Task: estimate the DFT (LDA) result for InAlS₃ (Cmc2₁).
Answer: computed direct band gap 1.972 eV

Task: estimate the HSEsol result for the (11-20) surface of SrMg2F6 (P-31m) (7.9 Å film).
Answer: computed direct band gap 8.117 eV